Relaxed structures from a DFT study of these cases:
- (dimethylamino)dimethyl(octyl)silane adsorbed on amorphous HfO2 with 6.7 OH per nm²
- the reaction SiMe2(nOct)(NMe2) → SiMe2(nOct)* + NMe2* (SiMe2(nOct)(NMe2) = (dimethylamino)dimethyl(octyl)silane) on amorphous HfO2 with 6.7 OH per nm²
- the reaction O-H* + SiMe2(nOct)(NMe2) → O-SiMe2(nOct)* + HNMe2 (SiMe2(nOct)(NMe2) = (dimethylamino)dimethyl(octyl)silane) on amorphous HfO2 with 6.7 OH per nm²

They can include metastable forms and reference structures, such as a clean host or a free molecule. Learned potentials proposed many of the starting structures, and made any amorphous part.

A slab (C10H50Hf56O126Si), relaxed in r2SCAN+rVV10 with the first 98 atoms held:
243
Lattice="15.2472 0 0 -0.319 15.6743 0 0 0 35" pbc="T T F"
H 7.604 2.005 6
H -0.179 9.842 6
O 8.225 2.324 6.655
O 0.442 10.161 6.655
H 1.45 0.731 7.021
H 4.524 0.804 7.006
H 8.914 8.568 7.021
H 11.988 8.641 7.006
O 8.821 7.727 7.479
O 1.038 15.564 7.479
O 3.826 1.022 7.627
O 11.291 8.86 7.627
H 10.919 1.131 7.691
H 3.136 8.968 7.691
O 7.547 5.319 7.87
O -0.236 13.156 7.87
O 5.129 7.232 8.066
O 12.593 15.069 8.066
Hf 7.816 3.453 8.209
H 10.625 4.383 8.22
Hf 0.032 11.29 8.209
H 2.842 12.22 8.22
O 5.897 3.012 8.3
O 10.089 3.586 8.312
O 13.361 10.85 8.3
O 2.306 11.423 8.312
O 10.721 0.922 8.61
Hf 7.031 7.106 8.558
O 2.938 8.759 8.61
Hf 14.495 14.944 8.558
O 2.511 3.734 8.75
O 9.975 11.571 8.75
O 11.856 6.194 8.916
Hf 10.344 7.409 8.914
O 4.073 14.031 8.916
Hf 2.561 15.247 8.914
Hf 4.123 2.649 8.981
H 1.353 7.215 8.958
Hf 11.587 10.486 8.981
H 8.817 15.052 8.958
O 14.827 1.235 9.287
O 7.044 9.072 9.287
O 0.89 6.638 9.578
O 8.354 14.475 9.578
O 14.596 4.25 9.751
Hf 4.214 7.455 9.782
O 6.813 12.088 9.751
Hf 11.678 15.292 9.782
O 8.764 6.704 9.932
O 0.981 14.541 9.932
Hf 10.463 2.474 10.042
Hf 2.68 10.312 10.042
O 3.262 1.059 10.13
O 8.433 2.797 10.117
Hf 1.417 4.688 10.109
O 10.726 8.896 10.13
O 0.65 10.634 10.117
Hf 8.881 12.526 10.109
Hf 13.088 5.505 10.356
O 3.423 5.713 10.39
O 6.07 6.754 10.431
Hf 5.305 13.342 10.356
O 10.887 13.55 10.39
O 13.534 14.591 10.431
O 11.571 4.074 10.567
O 3.788 11.911 10.567
O 12.37 1.489 10.836
Hf 14.381 2.308 10.78
O 4.586 9.326 10.836
Hf 6.598 10.145 10.78
O 4.514 3.097 10.872
O 11.978 10.934 10.872
O 10.217 0.44 10.973
O 13.995 7.212 10.951
O 2.434 8.277 10.973
O 6.212 15.049 10.951
O 1.076 2.909 11.216
O 8.54 10.746 11.216
O 6.831 4.718 11.661
Hf 7.788 6.702 11.7
Hf 0.68 7.495 11.69
O 14.295 12.555 11.661
Hf 0.005 14.54 11.7
Hf 8.144 15.332 11.69
Hf 4.758 4.939 11.828
Hf 12.222 12.776 11.828
Hf 2.804 2.056 11.92
Hf 10.268 9.893 11.92
O 0.854 5.526 11.956
O 8.318 13.363 11.956
O 11.955 6.266 12.061
O 4.172 14.104 12.061
O 10.081 2.694 12.168
Hf 8.046 3.218 12.179
O 13.575 4.257 12.203
O 2.298 10.531 12.168
Hf 0.263 11.055 12.179
O 5.792 12.094 12.203
O 1.735 0.348 12.336
O 14.594 0.888 12.264
O 7.278 1.347 12.327
O 9.201 8.185 12.336
O 6.813 8.72 12.262
O 14.743 9.184 12.33
O 1.409 13.023 12.548
O 3.048 4.078 12.596
Hf 11.31 4.39 12.634
O 9.191 5.189 12.552
O 10.514 11.914 12.597
Hf 3.519 12.235 12.634
Hf 11.373 0.889 12.746
Hf 3.593 8.729 12.741
O 4.587 6.863 12.787
Hf 13.144 7.802 12.769
O 12.05 14.701 12.789
Hf 5.362 15.642 12.767
O 4.209 1.235 13.155
O 11.68 9.079 13.159
O 9.626 0.076 13.468
O 12.136 2.623 13.488
O 1.848 7.912 13.466
O 4.352 10.466 13.484
Hf 14.955 4.729 13.61
O 14.546 6.73 13.608
Hf 7.174 12.563 13.61
O 6.755 14.559 13.602
O 7.346 6.657 13.729
O 14.811 14.496 13.729
O 5.15 4.566 13.916
O 12.618 12.403 13.918
Hf 0.573 0.93 13.991
Hf 8.042 8.765 13.991
O 2.186 2.273 14.236
O 7.888 3.565 14.242
O 9.653 10.109 14.239
O 7.15 10.598 14.241
O 0.108 11.409 14.245
O 14.931 2.765 14.258
O 10.696 4.796 14.531
O 2.935 12.687 14.527
Hf 3.08 4.212 14.581
Hf 10.548 12.049 14.583
Hf 5.472 6.682 14.749
O 11.815 0.539 14.833
O 1.389 5.273 14.8
Hf 8.742 5.51 14.76
O 4.036 8.372 14.825
O 8.854 13.104 14.796
Hf 0.965 13.352 14.76
Hf 12.936 14.523 14.753
H 15.005 7.148 14.924
H 7.209 14.959 14.92
O 5.94 1.376 14.993
O 13.412 9.23 15.011
Hf 13.13 2.311 15.141
O 13.415 4.493 15.09
O 9.447 7.58 15.067
Hf 5.35 10.144 15.131
O 5.665 12.324 15.149
O 1.662 15.418 15.067
Hf 3.673 1.017 15.159
Hf 11.141 8.861 15.164
O 12.248 7.082 15.298
O 4.469 14.91 15.316
O 14.25 0.58 15.394
Hf 6.189 3.412 15.364
Hf 2.196 7.291 15.37
O 6.469 8.411 15.397
Hf 13.658 11.263 15.374
Hf 9.65 15.123 15.376
O 3.735 5.944 15.626
O 11.197 13.783 15.621
O 4.114 3.023 15.813
O 0.132 7.403 15.843
O 11.58 10.865 15.821
O 7.576 15.206 15.842
O 6.815 5.36 15.858
O 14.282 13.208 15.861
Hf 11.882 5.274 16.085
Hf 4.11 13.104 16.113
O 4.093 10.91 16.594
O 11.994 3.109 16.71
O 9.783 5.327 16.709
O 1.989 13.135 16.711
Hf 6.254 0.302 16.791
Hf 13.735 8.158 16.801
H 3.361 10.307 16.838
O 10.077 0.691 16.936
O 2.32 8.552 16.928
H 11.266 2.525 16.998
O 6.642 2.429 17.146
O 4.2 0.87 17.242
O 11.672 8.694 17.247
O 14.142 10.284 17.164
H 9.3 0.755 17.515
H 9.413 5.8 17.462
H 1.556 8.608 17.523
H 1.578 13.544 17.478
H 4.144 1.758 17.613
O 13.018 6.231 17.608
H 11.602 9.573 17.638
O 5.147 14.062 17.744
H 7.16 2.598 17.939
H 14.604 10.465 17.986
H 6.726 8.725 18.14
H 7.563 6.24 18.198
H 6.004 11.18 18.332
O 7.439 0.436 18.423
H 13.3 5.952 18.48
O 14.853 8.252 18.488
H 8.643 3.891 18.588
H 5.235 6.809 18.678
H 4.369 9.293 18.705
H 6.159 4.368 18.945
H 3.547 11.695 18.904
H 7.396 15.321 18.891
H -0.119 7.495 19.007
C 7.224 6.203 19.241
C 6.352 8.587 19.164
C 5.556 10.99 19.316
C 6.016 7.119 19.383
C 5.174 9.519 19.413
Si 4.882 13.755 19.368
H 2.632 14.828 19.397
C 8.17 3.87 19.576
C 6.931 4.758 19.619
C 4.39 11.957 19.553
H 7.944 2.829 19.825
H 7.18 8.866 19.83
H 8.042 6.583 19.868
H 4.193 0.255 19.97
H 6.349 11.192 20.045
H 7.303 13.542 20.009
C 3.542 14.889 19.997
H 8.919 4.216 20.293
H 5.589 6.997 20.387
H 4.763 9.325 20.412
C 6.398 13.97 20.447
H 6.499 4.729 20.625
H 4.016 11.831 20.578
H 6.588 15.01 20.714
H 3.287 14.641 21.031
H 6.219 13.423 21.379

A slab (C10H50Hf56O126Si), relaxed in r2SCAN+rVV10 with the first 98 atoms held:
243
Lattice="15.2472 0 0 -0.319 15.6743 0 0 0 35" pbc="T T F"
H 7.604 2.005 6
H -0.179 9.842 6
O 8.225 2.324 6.655
O 0.442 10.161 6.655
H 1.45 0.731 7.021
H 4.524 0.804 7.006
H 8.914 8.568 7.021
H 11.988 8.641 7.006
O 8.821 7.727 7.479
O 1.038 15.564 7.479
O 3.826 1.022 7.627
O 11.291 8.86 7.627
H 10.919 1.131 7.691
H 3.136 8.968 7.691
O 7.547 5.319 7.87
O -0.236 13.156 7.87
O 5.129 7.232 8.066
O 12.593 15.069 8.066
Hf 7.816 3.453 8.209
H 10.625 4.383 8.22
Hf 0.032 11.29 8.209
H 2.842 12.22 8.22
O 5.897 3.012 8.3
O 10.089 3.586 8.312
O 13.361 10.85 8.3
O 2.306 11.423 8.312
O 10.721 0.922 8.61
Hf 7.031 7.106 8.558
O 2.938 8.759 8.61
Hf 14.495 14.944 8.558
O 2.511 3.734 8.75
O 9.975 11.571 8.75
O 11.856 6.194 8.916
Hf 10.344 7.409 8.914
O 4.073 14.031 8.916
Hf 2.561 15.247 8.914
Hf 4.123 2.649 8.981
H 1.353 7.215 8.958
Hf 11.587 10.486 8.981
H 8.817 15.052 8.958
O 14.827 1.235 9.287
O 7.044 9.072 9.287
O 0.89 6.638 9.578
O 8.354 14.475 9.578
O 14.596 4.25 9.751
Hf 4.214 7.455 9.782
O 6.813 12.088 9.751
Hf 11.678 15.292 9.782
O 8.764 6.704 9.932
O 0.981 14.541 9.932
Hf 10.463 2.474 10.042
Hf 2.68 10.312 10.042
O 3.262 1.059 10.13
O 8.433 2.797 10.117
Hf 1.417 4.688 10.109
O 10.726 8.896 10.13
O 0.65 10.634 10.117
Hf 8.881 12.526 10.109
Hf 13.088 5.505 10.356
O 3.423 5.713 10.39
O 6.07 6.754 10.431
Hf 5.305 13.342 10.356
O 10.887 13.55 10.39
O 13.534 14.591 10.431
O 11.571 4.074 10.567
O 3.788 11.911 10.567
O 12.37 1.489 10.836
Hf 14.381 2.308 10.78
O 4.586 9.326 10.836
Hf 6.598 10.145 10.78
O 4.514 3.097 10.872
O 11.978 10.934 10.872
O 10.217 0.44 10.973
O 13.995 7.212 10.951
O 2.434 8.277 10.973
O 6.212 15.049 10.951
O 1.076 2.909 11.216
O 8.54 10.746 11.216
O 6.831 4.718 11.661
Hf 7.788 6.702 11.7
Hf 0.68 7.495 11.69
O 14.295 12.555 11.661
Hf 0.005 14.54 11.7
Hf 8.144 15.332 11.69
Hf 4.758 4.939 11.828
Hf 12.222 12.776 11.828
Hf 2.804 2.056 11.92
Hf 10.268 9.893 11.92
O 0.854 5.526 11.956
O 8.318 13.363 11.956
O 11.955 6.266 12.061
O 4.172 14.104 12.061
O 10.081 2.694 12.168
Hf 8.046 3.218 12.179
O 13.575 4.257 12.203
O 2.298 10.531 12.168
Hf 0.263 11.055 12.179
O 5.792 12.094 12.203
O 1.735 0.348 12.336
O 14.595 0.888 12.264
O 7.279 1.347 12.328
O 9.202 8.185 12.337
O 6.813 8.72 12.262
O 14.743 9.184 12.33
O 1.409 13.023 12.549
O 3.047 4.079 12.595
Hf 11.311 4.389 12.634
O 9.191 5.189 12.551
O 10.514 11.915 12.597
Hf 3.519 12.235 12.634
Hf 11.373 0.888 12.746
Hf 3.593 8.729 12.74
O 4.587 6.863 12.788
Hf 13.144 7.8 12.771
O 12.05 14.701 12.79
Hf 5.362 15.642 12.766
O 4.21 1.236 13.156
O 11.683 9.082 13.159
O 9.626 0.075 13.469
O 12.136 2.622 13.487
O 1.849 7.911 13.466
O 4.352 10.466 13.484
Hf 14.956 4.729 13.608
O 14.55 6.73 13.606
Hf 7.174 12.564 13.61
O 6.754 14.56 13.604
O 7.347 6.657 13.729
O 14.812 14.496 13.729
O 5.15 4.565 13.915
O 12.618 12.404 13.919
Hf 0.574 0.93 13.991
Hf 8.042 8.765 13.99
O 2.186 2.273 14.234
O 7.888 3.565 14.243
O 9.653 10.109 14.238
O 7.149 10.599 14.24
O 0.107 11.41 14.246
O 14.931 2.765 14.258
O 10.695 4.795 14.53
O 2.935 12.687 14.528
Hf 3.08 4.211 14.581
Hf 10.547 12.049 14.583
Hf 5.472 6.682 14.748
O 11.815 0.54 14.833
O 1.39 5.273 14.8
Hf 8.742 5.509 14.759
O 4.037 8.372 14.825
O 8.853 13.105 14.796
Hf 0.965 13.351 14.759
Hf 12.936 14.524 14.753
H 15.007 7.148 14.922
H 7.208 14.959 14.923
O 5.941 1.376 14.995
O 13.415 9.233 15.012
Hf 13.131 2.312 15.141
O 13.416 4.495 15.088
O 9.449 7.58 15.065
Hf 5.35 10.144 15.13
O 5.663 12.325 15.147
O 1.663 15.42 15.068
Hf 3.673 1.016 15.159
Hf 11.141 8.86 15.162
O 12.251 7.083 15.285
O 4.469 14.911 15.319
O 14.25 0.58 15.395
Hf 6.188 3.412 15.365
Hf 2.196 7.29 15.369
O 6.47 8.411 15.397
Hf 13.657 11.265 15.375
Hf 9.65 15.125 15.376
O 3.736 5.944 15.624
O 11.196 13.784 15.621
O 4.113 3.023 15.813
O 0.133 7.402 15.842
O 11.579 10.865 15.822
O 7.575 15.205 15.845
O 6.815 5.36 15.858
O 14.281 13.209 15.862
Hf 11.884 5.277 16.08
Hf 4.11 13.104 16.114
O 4.1 10.91 16.6
O 11.993 3.112 16.707
O 9.786 5.331 16.707
O 1.987 13.137 16.712
Hf 6.254 0.303 16.792
Hf 13.738 8.162 16.799
H 3.369 10.306 16.845
O 10.076 0.696 16.934
O 2.322 8.549 16.93
H 11.264 2.529 16.995
O 6.637 2.432 17.15
O 4.199 0.87 17.243
O 11.673 8.693 17.244
O 14.137 10.287 17.168
H 9.299 0.761 17.513
H 9.416 5.804 17.459
H 1.554 8.609 17.519
H 1.574 13.553 17.473
H 4.146 1.76 17.612
O 13.014 6.237 17.605
H 11.603 9.574 17.631
O 5.149 14.06 17.744
H 7.154 2.6 17.943
H 14.607 10.467 17.986
H 6.694 8.723 18.135
H 7.54 6.244 18.169
H 5.998 11.171 18.35
O 7.437 0.442 18.425
H 8.644 3.896 18.534
H 13.256 5.981 18.496
O 14.865 8.252 18.482
H 5.228 6.799 18.72
H 4.348 9.29 18.737
H 3.543 11.703 18.915
H 7.399 15.327 18.892
H 6.181 4.366 18.985
H -0.08 7.486 18.973
C 7.238 6.213 19.224
C 6.343 8.59 19.167
C 5.547 10.986 19.333
C 6.027 7.119 19.401
C 5.163 9.515 19.434
Si 4.9 13.754 19.372
H 2.671 14.863 19.427
C 8.218 3.891 19.542
C 6.974 4.769 19.625
C 4.387 11.961 19.565
H 8.013 2.853 19.822
H 8.073 6.607 19.819
H 7.181 8.88 19.814
H 4.252 0.266 20.002
H 7.333 13.518 19.962
C 3.586 14.905 20.022
H 6.34 11.188 20.062
H 8.998 4.257 20.216
H 5.631 6.997 20.417
H 4.768 9.32 20.44
C 6.438 13.942 20.426
H 6.581 4.746 20.647
H 4.011 11.844 20.59
H 6.638 14.977 20.707
H 3.334 14.651 21.055
H 6.277 13.381 21.351

A slab (H28Hf56O126), relaxed in r2SCAN+rVV10 with the first 98 atoms held:
210
Lattice="15.2472 0 0 -0.319 15.6743 0 0 0 35" pbc="T T F"
H 7.604 2.005 6
H -0.179 9.842 6
O 8.225 2.324 6.655
O 0.442 10.161 6.655
H 1.45 0.731 7.021
H 4.524 0.803 7.005
H 8.914 8.568 7.021
H 11.988 8.641 7.005
O 8.821 7.727 7.479
O 1.038 15.564 7.479
O 3.826 1.022 7.627
O 11.291 8.86 7.627
H 10.919 1.131 7.691
H 3.136 8.968 7.691
O 7.547 5.319 7.869
O -0.236 13.156 7.869
O 5.129 7.232 8.066
O 12.593 15.069 8.066
Hf 7.816 3.453 8.209
H 10.625 4.383 8.22
Hf 0.033 11.29 8.209
H 2.842 12.22 8.22
O 5.897 3.012 8.3
O 10.089 3.586 8.311
O 13.361 10.85 8.3
O 2.306 11.423 8.311
O 10.721 0.922 8.61
Hf 7.031 7.106 8.559
O 2.938 8.759 8.61
Hf 14.495 14.944 8.559
O 2.511 3.734 8.75
O 9.975 11.571 8.75
O 11.856 6.194 8.916
Hf 10.344 7.409 8.914
O 4.073 14.031 8.916
Hf 2.561 15.247 8.914
Hf 4.123 2.649 8.981
H 1.353 7.215 8.958
Hf 11.587 10.486 8.981
H 8.817 15.052 8.958
O 14.827 1.235 9.287
O 7.044 9.072 9.287
O 0.89 6.638 9.578
O 8.354 14.475 9.578
O 14.596 4.25 9.751
Hf 4.214 7.455 9.782
O 6.813 12.087 9.751
Hf 11.678 15.292 9.782
O 8.764 6.704 9.932
O 0.981 14.541 9.932
Hf 10.463 2.474 10.042
Hf 2.68 10.312 10.042
O 3.262 1.059 10.13
O 8.433 2.797 10.117
Hf 1.417 4.688 10.109
O 10.726 8.896 10.13
O 0.65 10.634 10.117
Hf 8.881 12.526 10.109
Hf 13.088 5.505 10.356
O 3.423 5.713 10.389
O 6.07 6.754 10.431
Hf 5.305 13.342 10.356
O 10.887 13.55 10.389
O 13.534 14.591 10.431
O 11.571 4.074 10.567
O 3.788 11.911 10.567
O 12.37 1.489 10.836
Hf 14.381 2.308 10.78
O 4.587 9.326 10.836
Hf 6.598 10.145 10.78
O 4.514 3.097 10.872
O 11.978 10.934 10.872
O 10.217 0.44 10.973
O 13.995 7.212 10.951
O 2.434 8.277 10.973
O 6.212 15.049 10.951
O 1.076 2.909 11.216
O 8.54 10.746 11.216
O 6.831 4.718 11.661
Hf 7.788 6.702 11.7
Hf 0.68 7.495 11.69
O 14.295 12.555 11.661
Hf 0.005 14.54 11.7
Hf 8.144 15.332 11.69
Hf 4.758 4.939 11.828
Hf 12.222 12.776 11.828
Hf 2.804 2.056 11.92
Hf 10.268 9.893 11.92
O 0.854 5.526 11.956
O 8.318 13.363 11.956
O 11.955 6.266 12.061
O 4.172 14.104 12.061
O 10.081 2.694 12.168
Hf 8.046 3.218 12.179
O 13.575 4.257 12.203
O 2.298 10.531 12.168
Hf 0.263 11.055 12.179
O 5.792 12.095 12.203
O 1.736 0.349 12.336
O 14.595 0.889 12.264
O 7.279 1.347 12.328
O 9.2 8.186 12.336
O 6.812 8.726 12.264
O 14.743 9.184 12.329
O 1.407 13.026 12.55
O 3.048 4.079 12.596
Hf 11.311 4.39 12.634
O 9.19 5.189 12.55
O 10.512 11.916 12.596
Hf 3.528 12.227 12.634
Hf 11.375 0.889 12.744
Hf 3.591 8.726 12.744
O 4.586 6.864 12.791
Hf 13.144 7.804 12.766
O 12.051 14.701 12.79
Hf 5.361 15.64 12.767
O 4.215 1.241 13.158
O 11.679 9.078 13.159
O 9.631 0.075 13.467
O 12.136 2.623 13.488
O 1.846 7.912 13.468
O 4.353 10.46 13.489
Hf 14.954 4.73 13.61
O 14.542 6.73 13.608
Hf 7.172 12.567 13.61
O 6.762 14.567 13.605
O 7.344 6.66 13.728
O 14.809 14.497 13.728
O 5.152 4.565 13.918
O 12.616 12.402 13.917
Hf 0.575 0.93 13.991
Hf 8.039 8.767 13.991
O 2.187 2.273 14.235
O 7.883 3.569 14.244
O 9.651 10.111 14.236
O 0.101 11.406 14.243
O 14.932 2.765 14.259
O 7.149 10.603 14.259
O 10.695 4.799 14.53
O 2.912 12.636 14.53
Hf 3.08 4.212 14.581
Hf 10.544 12.05 14.582
O 11.817 0.54 14.833
O 1.388 5.271 14.8
Hf 8.738 5.51 14.757
Hf 5.472 6.686 14.752
O 4.032 8.377 14.834
O 8.851 13.108 14.804
Hf 0.955 13.346 14.757
Hf 12.937 14.523 14.752
H 15.001 7.151 14.925
H 7.222 14.989 14.92
O 5.943 1.392 15.009
O 13.407 9.227 15.011
Hf 13.133 2.311 15.141
O 13.413 4.493 15.092
O 9.446 7.581 15.066
Hf 5.349 10.149 15.141
O 5.631 12.331 15.092
O 1.664 15.418 15.065
Hf 3.674 1.022 15.162
Hf 11.138 8.86 15.163
O 12.243 7.081 15.308
O 4.464 14.917 15.299
O 14.252 0.579 15.395
Hf 6.188 3.423 15.375
Hf 2.194 7.289 15.377
O 6.467 8.416 15.395
Hf 13.652 11.259 15.373
Hf 9.66 15.127 15.375
O 3.735 5.943 15.621
O 11.199 13.781 15.62
O 4.111 3.027 15.821
O 0.127 7.403 15.844
O 11.575 10.865 15.821
O 7.593 15.242 15.84
O 6.816 5.369 15.859
O 14.28 13.206 15.858
Hf 11.877 5.27 16.086
Hf 4.095 13.108 16.085
O 11.996 3.105 16.711
O 9.771 5.311 16.707
O 4.21 10.944 16.709
O 1.988 13.149 16.707
Hf 6.266 0.317 16.797
Hf 13.73 8.155 16.804
O 10.103 0.684 16.949
H 11.271 2.517 16.998
O 2.319 8.512 16.956
H 3.485 10.356 16.997
O 4.204 0.86 17.246
O 6.669 2.444 17.166
O 11.668 8.699 17.248
O 14.137 10.283 17.163
H 9.33 0.752 17.529
H 9.384 5.774 17.455
H 1.551 8.57 17.544
H 1.6 13.614 17.453
H 4.141 1.744 17.628
O 13.012 6.227 17.612
H 11.605 9.58 17.634
O 5.223 14.068 17.611
H 7.145 2.623 17.98
H 14.603 10.462 17.983
O 7.388 0.402 18.483
H 13.327 5.919 18.462
O 14.842 8.254 18.495
H 5.443 13.845 18.516
H 7.384 15.3 18.95
H -0.147 7.509 19.04

A slab (C12H57Hf56NO126Si), relaxed in r2SCAN+rVV10 with the first 98 atoms held:
253
Lattice="15.2472 0 0 -0.319 15.6743 0 0 0 35" pbc="T T F"
H 7.604 2.005 6
H -0.179 9.842 6
O 8.225 2.324 6.655
O 0.442 10.161 6.655
H 1.45 0.731 7.021
H 4.524 0.804 7.005
H 8.914 8.568 7.021
H 11.988 8.641 7.005
O 8.821 7.727 7.479
O 1.038 15.564 7.479
O 3.826 1.022 7.627
O 11.291 8.86 7.627
H 10.919 1.131 7.691
H 3.136 8.968 7.691
O 7.547 5.319 7.87
O -0.236 13.156 7.87
O 5.129 7.232 8.066
O 12.593 15.069 8.066
Hf 7.816 3.453 8.209
H 10.625 4.383 8.22
Hf 0.032 11.29 8.209
H 2.842 12.22 8.22
O 5.897 3.012 8.3
O 10.089 3.586 8.312
O 13.361 10.85 8.3
O 2.306 11.423 8.312
O 10.721 0.922 8.61
Hf 7.031 7.106 8.558
O 2.938 8.759 8.61
Hf 14.495 14.944 8.558
O 2.511 3.734 8.75
O 9.975 11.571 8.75
O 11.856 6.194 8.916
Hf 10.344 7.409 8.914
O 4.073 14.031 8.916
Hf 2.561 15.247 8.914
Hf 4.123 2.649 8.981
H 1.353 7.215 8.958
Hf 11.587 10.486 8.981
H 8.817 15.052 8.958
O 14.827 1.235 9.287
O 7.044 9.072 9.287
O 0.89 6.638 9.578
O 8.354 14.475 9.578
O 14.596 4.25 9.751
Hf 4.214 7.455 9.782
O 6.813 12.088 9.751
Hf 11.678 15.292 9.782
O 8.764 6.704 9.932
O 0.981 14.541 9.932
Hf 10.463 2.474 10.042
Hf 2.68 10.312 10.042
O 3.262 1.059 10.13
O 8.433 2.797 10.117
Hf 1.417 4.688 10.109
O 10.726 8.896 10.13
O 0.65 10.634 10.117
Hf 8.881 12.526 10.109
Hf 13.088 5.505 10.356
O 3.423 5.713 10.39
O 6.07 6.754 10.431
Hf 5.305 13.342 10.356
O 10.887 13.55 10.39
O 13.534 14.591 10.431
O 11.571 4.074 10.567
O 3.788 11.911 10.567
O 12.37 1.489 10.836
Hf 14.381 2.308 10.78
O 4.586 9.326 10.836
Hf 6.598 10.145 10.78
O 4.514 3.097 10.872
O 11.978 10.934 10.872
O 10.217 0.44 10.973
O 13.995 7.212 10.951
O 2.434 8.277 10.973
O 6.212 15.049 10.951
O 1.076 2.909 11.216
O 8.54 10.746 11.216
O 6.831 4.718 11.661
Hf 7.788 6.702 11.7
Hf 0.68 7.495 11.69
O 14.295 12.555 11.661
Hf 0.005 14.54 11.7
Hf 8.144 15.332 11.69
Hf 4.758 4.939 11.828
Hf 12.222 12.776 11.828
Hf 2.804 2.056 11.92
Hf 10.268 9.893 11.92
O 0.854 5.526 11.956
O 8.318 13.363 11.956
O 11.955 6.266 12.061
O 4.172 14.104 12.061
O 10.081 2.694 12.168
Hf 8.046 3.218 12.179
O 13.575 4.257 12.203
O 2.298 10.531 12.168
Hf 0.263 11.055 12.179
O 5.792 12.094 12.203
O 14.617 0.854 12.217
O 1.759 0.343 12.335
O 9.201 8.189 12.334
O 6.806 8.739 12.267
O 14.746 9.187 12.331
O 7.295 1.34 12.353
O 1.419 13.021 12.543
O 3.047 4.083 12.593
O 9.147 5.188 12.575
O 10.509 11.927 12.589
Hf 3.504 12.234 12.636
Hf 11.387 4.326 12.661
Hf 3.591 8.733 12.742
Hf 11.434 0.932 12.778
O 4.587 6.865 12.792
Hf 13.129 7.778 12.789
O 12.067 14.724 12.797
Hf 5.358 15.624 12.782
O 4.245 1.264 13.168
O 11.715 9.134 13.151
O 9.353 15.666 13.415
O 1.856 7.919 13.469
O 4.349 10.468 13.492
O 12.149 2.612 13.609
Hf 14.976 4.734 13.592
O 14.586 6.75 13.592
Hf 7.149 12.578 13.604
O 7.331 6.677 13.724
O 14.808 14.476 13.714
O 6.77 14.586 13.656
O 5.153 4.558 13.916
O 12.599 12.409 13.922
Hf 0.564 0.934 13.961
Hf 8.024 8.786 13.981
O 14.934 2.774 14.15
O 2.188 2.274 14.223
O 9.646 10.122 14.212
O 0.091 11.427 14.248
O 7.917 3.498 14.294
O 7.154 10.624 14.281
O 10.662 4.763 14.518
O 2.9 12.632 14.537
Hf 3.072 4.211 14.578
Hf 10.536 12.052 14.572
Hf 8.734 5.539 14.741
Hf 5.465 6.697 14.746
Hf 12.912 14.521 14.741
O 1.398 5.289 14.782
O 4.034 8.381 14.834
O 8.852 13.155 14.76
Hf 0.95 13.359 14.763
O 11.769 0.487 14.932
H 15.012 7.149 14.909
O 9.432 7.609 15.049
O 13.443 9.26 15.041
H 7.209 14.993 15.037
O 5.969 1.397 15.072
O 13.439 4.547 15.085
O 12.23 7.107 15.087
Hf 11.135 8.877 15.125
Hf 5.343 10.163 15.146
O 5.622 12.34 15.094
O 1.649 15.427 15.06
Hf 3.653 1.018 15.159
H 8.873 2.19 15.166
O 14.242 0.542 15.299
O 4.439 14.923 15.278
Hf 9.611 15.125 15.267
Hf 13.332 2.387 15.406
Hf 6.154 3.427 15.385
Hf 2.204 7.293 15.375
O 6.463 8.426 15.381
Hf 13.649 11.287 15.379
O 3.741 5.941 15.621
O 11.149 13.779 15.617
O 9.539 1.692 15.698
H 10.305 2.292 15.788
O 4.1 3.027 15.823
O 6.825 5.368 15.843
O 0.133 7.397 15.839
O 11.565 10.86 15.812
O 14.263 13.225 15.873
O 7.608 15.253 15.947
Hf 11.877 5.365 16
Hf 4.086 13.119 16.092
O 11.743 3.225 16.715
O 9.8 5.505 16.69
O 4.195 10.95 16.706
O 1.983 13.178 16.714
H 15.053 4.66 16.815
Hf 13.788 8.217 16.804
Hf 6.221 0.334 16.873
O 2.327 8.519 16.952
H 3.472 10.359 16.994
N 14.623 2.614 17.097
O 4.152 0.847 17.246
O 6.636 2.488 17.209
H 1.208 3.664 17.193
O 11.677 8.602 17.194
H 8.596 9.374 17.174
O 14.118 10.342 17.193
H 9.49 6.189 17.293
C 0.128 3.803 17.405
O 13.07 6.277 17.528
H 1.612 13.669 17.453
H 9.971 0.076 17.596
H 12.484 0.482 17.595
H 14.714 0.571 17.64
H 1.03 1.39 17.621
H 1.571 8.571 17.557
H 8.732 13.592 17.637
O 5.21 14.06 17.599
H 4.043 1.71 17.662
H 11.535 9.433 17.662
H 7.5 11.462 17.687
H 10.076 11.533 17.669
C 15.201 1.521 17.852
H 6.959 2.856 18.034
H 13.681 5.735 18.039
H 6.163 9.181 18.041
H 14.589 10.543 18.006
H 11.28 13.755 17.98
H 9.032 2.354 18.057
H 7.109 7.706 18.169
C 8.301 9.534 18.22
Si 11.474 2.679 18.273
C 11.84 0.823 18.415
H 0.087 4.071 18.482
O 14.925 8.324 18.474
C 7.038 8.737 18.523
C 8.134 11.029 18.475
C 9.452 11.794 18.534
H 5.607 13.88 18.456
C 10.285 15.6 18.494
H 9.398 3.987 18.617
C 9.252 13.302 18.562
O 7.05 0.239 18.683
C 9.674 2.937 18.719
C 10.54 14.111 18.702
H 9.129 9.149 18.827
H 15.143 1.702 18.94
H -0.141 7.568 19.036
H 7.615 0.87 19.129
H 9.932 0.275 19.285
H 12.443 0.676 19.319
H 13.544 3.533 19.356
H 7.59 11.179 19.416
H 10.017 11.474 19.42
H 8.559 13.576 19.366
C 12.472 3.638 19.521
H 12.211 4.7 19.516
H 6.839 8.723 19.597
H 10.971 13.962 19.699
H 9.501 2.628 19.755
H 12.247 3.26 20.523
